Simulation summary

[r2SCAN] Sc₂S₃ in C2/m, no. 12: Raman shift Δν̃ of the most intense peak = 291 cm⁻¹, area % of the strongest Raman peak = 41, Raman scattering efficiency S of the strongest mode = 1000 ×10⁻⁹ per cm per sr, Raman efficiency (total) = 2400 ×10⁻⁹ per cm per sr, Tr(ε∞)/3 = 7.14
[r2SCAN] TiPtSi in F4̄3m, no. 216: Raman shift Δν̃ of the most intense peak = 294 cm⁻¹, area % of the strongest Raman peak = 81, Raman scattering efficiency S of the strongest mode = 7200 ×10⁻⁹ per cm per sr, Raman efficiency (total) = 8900 ×10⁻⁹ per cm per sr, Tr(ε∞)/3 = 16.27
[r2SCAN] Y₆MoO₁₂ in R3̄, no. 148: Raman shift Δν̃ of the most intense peak = 761 cm⁻¹, area % of the strongest Raman peak = 47, Raman scattering efficiency S of the strongest mode = 630 ×10⁻⁹ per cm per sr, Raman efficiency (total) = 1300 ×10⁻⁹ per cm per sr, Tr(ε∞)/3 = 4.46
[r2SCAN] SrAs2O6 in P-31m: Raman shift Δν̃ of the most intense peak = 746 cm⁻¹, area % of the strongest Raman peak = 81, Raman scattering efficiency S of the strongest mode = 210 ×10⁻⁹ per cm per sr, Raman efficiency (total) = 260 ×10⁻⁹ per cm per sr, Tr(ε∞)/3 = 3.26
[r2SCAN] CaY2S4 in Pnma: Raman shift Δν̃ of the most intense peak = 315 cm⁻¹, area % of the strongest Raman peak = 20, Raman scattering efficiency S of the strongest mode = 150 ×10⁻⁹ per cm per sr, Raman efficiency (total) = 730 ×10⁻⁹ per cm per sr, Tr(ε∞)/3 = 5.54
[r2SCAN] GaAlO₃ in Pna2₁, no. 33: Raman shift Δν̃ of the most intense peak = 433 cm⁻¹, area % of the strongest Raman peak = 9, Raman scattering efficiency S of the strongest mode = 4.7 ×10⁻⁹ per cm per sr, Raman efficiency (total) = 53 ×10⁻⁹ per cm per sr, Tr(ε∞)/3 = 3.43
[r2SCAN] Ca₈N₄S in F4̄3m, no. 216: Raman shift Δν̃ of the most intense peak = 336 cm⁻¹, area % of the strongest Raman peak = 34, Raman scattering efficiency S of the strongest mode = 6700 ×10⁻⁹ per cm per sr, Raman efficiency (total) = 20000 ×10⁻⁹ per cm per sr, Tr(ε∞)/3 = 7.59
[r2SCAN] SrNbAsO₆ in P312, no. 149: Raman shift Δν̃ of the most intense peak = 671 cm⁻¹, area % of the strongest Raman peak = 43, Raman scattering efficiency S of the strongest mode = 320 ×10⁻⁹ per cm per sr, Raman efficiency (total) = 740 ×10⁻⁹ per cm per sr, Tr(ε∞)/3 = 3.79
[r2SCAN] ordered ZnSe₀.₈S₀.₂ in R3m, no. 160: Raman shift Δν̃ of the most intense peak = 95 cm⁻¹, area % of the strongest Raman peak = 15, Raman scattering efficiency S of the strongest mode = 9.4 ×10⁻⁹ per cm per sr, Raman efficiency (total) = 62 ×10⁻⁹ per cm per sr, Tr(ε∞)/3 = 6.21
[r2SCAN] tetragonal SnF₂: Raman shift Δν̃ of the most intense peak = 372 cm⁻¹, area % of the strongest Raman peak = 28, Raman scattering efficiency S of the strongest mode = 93 ×10⁻⁹ per cm per sr, Raman efficiency (total) = 330 ×10⁻⁹ per cm per sr, Tr(ε∞)/3 = 3.23
[r²SCAN+rVV10 and r²SCAN] ordered MgTe₀.₈S₀.₂ in I4̄m2, no. 119: Raman shift Δν̃ of the most intense peak = 275 cm⁻¹, area % of the strongest Raman peak = 60, Raman scattering efficiency S of the strongest mode = 190 ×10⁻⁹ per cm per sr, Raman efficiency (total) = 320 ×10⁻⁹ per cm per sr, Tr(ε∞)/3 = 4.83
[r2SCAN] Y4O(NO3)(OH)9 in P21: Raman shift Δν̃ of the most intense peak = 1086 cm⁻¹, area % of the strongest Raman peak = 7, Raman scattering efficiency S of the strongest mode = 26 ×10⁻⁹ per cm per sr, Raman efficiency (total) = 390 ×10⁻⁹ per cm per sr, Tr(ε∞)/3 = 2.92
[r2SCAN] YSc₅N₆ in C2/m, no. 12: Raman shift Δν̃ of the most intense peak = 263 cm⁻¹, area % of the strongest Raman peak = 33, Raman scattering efficiency S of the strongest mode = 230 ×10⁻⁹ per cm per sr, Raman efficiency (total) = 710 ×10⁻⁹ per cm per sr, Tr(ε∞)/3 = 10.17
[r²SCAN+rVV10 and r²SCAN] wurtzite MgSe in P63mc: Raman shift Δν̃ of the most intense peak = 268 cm⁻¹, area % of the strongest Raman peak = 48, Raman scattering efficiency S of the strongest mode = 22 ×10⁻⁹ per cm per sr, Raman efficiency (total) = 45 ×10⁻⁹ per cm per sr, Tr(ε∞)/3 = 4.24; vs lab value: MgSe (rock-salt, Fm-3m): electronic permittivity = 5.95
[r2SCAN] La2Cu2O2TeS in P4mm: Raman shift Δν̃ of the most intense peak = 100 cm⁻¹, area % of the strongest Raman peak = 28, Raman scattering efficiency S of the strongest mode = 580 ×10⁻⁹ per cm per sr, Raman efficiency (total) = 2100 ×10⁻⁹ per cm per sr, Tr(ε∞)/3 = 7.35
[r2SCAN] BaHf2O5 in C2/m: Raman shift Δν̃ of the most intense peak = 260 cm⁻¹, area % of the strongest Raman peak = 10, Raman scattering efficiency S of the strongest mode = 44 ×10⁻⁹ per cm per sr, Raman efficiency (total) = 440 ×10⁻⁹ per cm per sr, Tr(ε∞)/3 = 3.96
[r2SCAN] KBS₄O₁₂Cl₄ in Cc, no. 9: Raman shift Δν̃ of the most intense peak = 392 cm⁻¹, area % of the strongest Raman peak = 9, Raman scattering efficiency S of the strongest mode = 29 ×10⁻⁹ per cm per sr, Raman efficiency (total) = 310 ×10⁻⁹ per cm per sr, Tr(ε∞)/3 = 2.19
[r2SCAN] Ba₃Sc₂F₁₂ in P4/mbm, no. 127: Raman shift Δν̃ of the most intense peak = 478 cm⁻¹, area % of the strongest Raman peak = 23, Raman scattering efficiency S of the strongest mode = 15 ×10⁻⁹ per cm per sr, Raman efficiency (total) = 65 ×10⁻⁹ per cm per sr, Tr(ε∞)/3 = 2.47
[r2SCAN] Sc₂WO₆ in P321, no. 150: Raman shift Δν̃ of the most intense peak = 822 cm⁻¹, area % of the strongest Raman peak = 22, Raman scattering efficiency S of the strongest mode = 290 ×10⁻⁹ per cm per sr, Raman efficiency (total) = 1300 ×10⁻⁹ per cm per sr, Tr(ε∞)/3 = 4.89
[r2SCAN] ordered Hf₀.₇₅Ti₀.₂₅O₂ in P1̄, no. 2: Raman shift Δν̃ of the most intense peak = 139 cm⁻¹, area % of the strongest Raman peak = 15, Raman scattering efficiency S of the strongest mode = 220 ×10⁻⁹ per cm per sr, Raman efficiency (total) = 1500 ×10⁻⁹ per cm per sr, Tr(ε∞)/3 = 5.04
[r2SCAN] La6Al2SiS14 in P3: Raman shift Δν̃ of the most intense peak = 396 cm⁻¹, area % of the strongest Raman peak = 10, Raman scattering efficiency S of the strongest mode = 150 ×10⁻⁹ per cm per sr, Raman efficiency (total) = 1500 ×10⁻⁹ per cm per sr, Tr(ε∞)/3 = 6.17
[r2SCAN] La₂SeSF₂ in P4mm, no. 99: Raman shift Δν̃ of the most intense peak = 244 cm⁻¹, area % of the strongest Raman peak = 22, Raman scattering efficiency S of the strongest mode = 97 ×10⁻⁹ per cm per sr, Raman efficiency (total) = 430 ×10⁻⁹ per cm per sr, Tr(ε∞)/3 = 5.52
[r2SCAN] ordered PbZr₀.₆Ti₀.₄O₃ in Cm, no. 8: Raman shift Δν̃ of the most intense peak = 550 cm⁻¹, area % of the strongest Raman peak = 9, Raman scattering efficiency S of the strongest mode = 210 ×10⁻⁹ per cm per sr, Raman efficiency (total) = 2300 ×10⁻⁹ per cm per sr, Tr(ε∞)/3 = 5.87
[r2SCAN] Mg₂HgS₃ in Fdd2, no. 43: Raman shift Δν̃ of the most intense peak = 60 cm⁻¹, area % of the strongest Raman peak = 32, Raman scattering efficiency S of the strongest mode = 390 ×10⁻⁹ per cm per sr, Raman efficiency (total) = 1200 ×10⁻⁹ per cm per sr, Tr(ε∞)/3 = 4.86
[r²SCAN+rVV10 and r²SCAN] Mg₃Se₂S in Cc, no. 9: Raman shift Δν̃ of the most intense peak = 301 cm⁻¹, area % of the strongest Raman peak = 16, Raman scattering efficiency S of the strongest mode = 9.2 ×10⁻⁹ per cm per sr, Raman efficiency (total) = 58 ×10⁻⁹ per cm per sr, Tr(ε∞)/3 = 4.10
[r2SCAN] BaSr4O5 in C2/m: Raman shift Δν̃ of the most intense peak = 411 cm⁻¹, area % of the strongest Raman peak = 38, Raman scattering efficiency S of the strongest mode = 6.0 ×10⁻⁹ per cm per sr, Raman efficiency (total) = 16 ×10⁻⁹ per cm per sr, Tr(ε∞)/3 = 3.61
[r²SCAN+rVV10 and r²SCAN] SrMg₂Bi₂ in P3̄m1, no. 164: Raman shift Δν̃ of the most intense peak = 89 cm⁻¹, area % of the strongest Raman peak = 40, Raman scattering efficiency S of the strongest mode = 1600 ×10⁻⁹ per cm per sr, Raman efficiency (total) = 4000 ×10⁻⁹ per cm per sr, Tr(ε∞)/3 = 10.23
[r2SCAN] K2S2O6 in P321: Raman shift Δν̃ of the most intense peak = 275 cm⁻¹, area % of the strongest Raman peak = 33, Raman scattering efficiency S of the strongest mode = 89 ×10⁻⁹ per cm per sr, Raman efficiency (total) = 270 ×10⁻⁹ per cm per sr, Tr(ε∞)/3 = 2.19
[r2SCAN] NaH₂PO₄·H₂O in Pna2₁, no. 33: Raman shift Δν̃ of the most intense peak = 3563 cm⁻¹, area % of the strongest Raman peak = 16, Raman scattering efficiency S of the strongest mode = 34 ×10⁻⁹ per cm per sr, Raman efficiency (total) = 210 ×10⁻⁹ per cm per sr, Tr(ε∞)/3 = 2.20
[r²SCAN+rVV10 and r²SCAN] AgAlTeSe in I212121: Raman shift Δν̃ of the most intense peak = 166 cm⁻¹, area % of the strongest Raman peak = 44, Raman scattering efficiency S of the strongest mode = 1400 ×10⁻⁹ per cm per sr, Raman efficiency (total) = 3100 ×10⁻⁹ per cm per sr, Tr(ε∞)/3 = 6.89
[r²SCAN+rVV10 and r²SCAN] defect chalcopyrite ZnGa2Te4 in I-4: Raman shift Δν̃ of the most intense peak = 107 cm⁻¹, area % of the strongest Raman peak = 52, Raman scattering efficiency S of the strongest mode = 10000 ×10⁻⁹ per cm per sr, Raman efficiency (total) = 19000 ×10⁻⁹ per cm per sr, Tr(ε∞)/3 = 9.07
[r2SCAN] Ga₅O₇(OH) in P6₃mc, no. 186: Raman shift Δν̃ of the most intense peak = 3546 cm⁻¹, area % of the strongest Raman peak = 32, Raman scattering efficiency S of the strongest mode = 46 ×10⁻⁹ per cm per sr, Raman efficiency (total) = 140 ×10⁻⁹ per cm per sr, Tr(ε∞)/3 = 3.78